Calculated properties

[HSE06] alpha-germanium, substitutional cobalt, at the measured lattice, charge -1, spin 1, about C3v symmetry, nucleus: Ge with 1 Co at 2.39 Å and 3 Ge at 2.44 to 2.46 Å, 2.39 Å from the atom with the most spin (remark: sensitive to the k-mesh; rough, as it's sensitive to the k-mesh; the isotropic part lacks core polarization): germanium-73 hyperfine tensor eigenvalue closest to zero = 5.21 MHz, ⁷³Ge principal hyperfine coupling constant of intermediate magnitude = 5.21 MHz, principal component of A(⁷³Ge) with the largest absolute value = 19.4 MHz